Simulation summary

Compound	Symmetry	Case	Method	Remark	Result
hexagonal La2O3	-	missing La atom complexed with the H interstitial, charge -2, C1 but nearly Cs symmetry, local vibrational mode: the highest of 3, mainly a stretch of O-H	r²SCAN	-	Δω_harm (H→D at the defect) -1014.5 cm^-1; H/D wavenumber ratio in the harmonic approximation on deuteration of the defect 1.374; Δω_harm (¹⁶O → ¹⁸O at an O site 0.97 Å from the defect H) -12.1 cm^-1
HfO2	Pca21	C on O's site next to Mg on Hf's site, charge +2, at a 3-fold site of O, C1 symmetry, local vibrational mode: the 2nd highest of 3, mainly a stretch of O-C	r²SCAN	its lab check passed, but had no case like this	harmonic isotope shift ν(¹³C) − ν(¹²C) for substitution of the defect C atom -30.3 cm^-1; Δω_harm (¹⁶O → ¹⁸O at an O site 1.32 Å from the defect C) -19.4 cm^-1
zincblende GaAs	-	substitutional B on the Ga site complexed with substitutional Cu on the Ga site, charge -1, Cs symmetry, local vibrational mode: the highest of 3	r²SCAN	a nearby empty level may soften the modes too much	isotopic shift Δν in the harmonic approximation (¹⁰B relative to ¹¹B at the B atom of the defect) 23.5 cm^-1
rutile SnO2	P42/mnm	N on O's site next to Nb on Sn's site, charge 0, Cs symmetry, local vibrational mode: the only one, mainly a stretch of Nb-N	r²SCAN	its lab check passed, but had no case like this	change in harmonic vibrational frequency on ¹⁵N labelling of the ¹⁴N atom of the defect -23.2 cm^-1